DFT results

At the r2SCAN+rVV10 level, the 197Au Mössbauer spectrum of BaSrAuP [F-43m, No. 216] shows an Au quadrupole splitting of 0.00 mm/s.